Calculated properties

crystal  space group  functional  result
hexagonal Y$_6$AlTe$_2$  P-62m  r²SCAN+rVV10  number of 5p electrons per tellurium atom in filled states 4.4; band center ε_5p − E$_F$ of occupied Te states -4.54 eV
monoclinic Fe$_2$Ni$_8$Ge  C2/m  HSE06 hybrid DFT  calculated electronic band gap 0.00 eV
rhombohedral TiHTeI  R3m  r²SCAN+SOC  SOC-induced valence-band spin splitting 180 meV; CB spin splitting 40 meV
C5H5Ag2Cl2NS  P21/c  r²SCAN+rVV10  elastic modulus c$_{11}$ 29.6 GPa; elastic modulus c$_{12}$ 17.3 GPa; elastic modulus c$_{13}$ 20.8 GPa; elastic modulus c$_{22}$ 31.1 GPa; elastic modulus c$_{23}$ 15.6 GPa; elastic modulus c$_{33}$ 47.8 GPa